| compound | system | functional | remark | core-level O 1s binding-energy shift (relative to its element's mean in the defect-free film) [eV] |
|---|---|---|---|---|
| a-InGaZnO4 (low density, 5.53 g/cc) | O atom (neighbours Ga at 1.88 Å (which has 4 O), Zn at 1.96 Å (4 O), In at 2.40 Å (6 O), In at 2.41 Å (6 O)), quenched sample no. 3, free of defects | r2SCAN ΔSCF | not checked against measurements; a learned potential made the glass | -0.22 |